Calculated properties

A neutral Ta vacancy (site 3 of 3) in Hf2Ta3Mo3C8 (P1) (32-atom cell) was studied in r²SCAN (remark: doubtful: the cells may differ in a second way, such as a distortion that only some of them made, so their differences needn't come from the stated change), where its largest shift of a host atom equals 0.233 Å.
Mo2Ru4CuAl (#166) was studied in r²SCAN, where its volume equals 14 Å³/atom.